Calculations on Sc7Si2Te2 (space group #44) with r2SCAN yield a formation energy per atom of -0.9 eV per atom.

Calculations on YCoSn (space group #62) with r2SCAN yield a formation energy per atom of -0.5 eV per atom.

With r2SCAN, we obtain for Ba3In2O5F2 (space group #139) a formation energy per atom of -2.8 eV per atom.

With r²SCAN+rVV10, we obtain for Sr3Ir (space group #148) a formation energy per atom of -0.1 eV per atom.

Calculations on NaBa3SbO6 (space group #167) with r2SCAN yield a formation energy per atom of -2.5 eV per atom.

As measured, CuO (monoclinic, C2/c) has a formation enthalpy of -157.3 kJ/mol. With r2SCAN, we obtain for CuO (space group F-43m) a formation energy per atom of -0.5 eV per atom.

With r2SCAN, we obtain for Sc2MgN (space group #194) a formation energy per atom of -1.1 eV per atom.

Calculations on Rb2Li2ZrSe4 (space group #21) with r²SCAN+rVV10 yield a formation energy per atom of -1.5 eV per atom.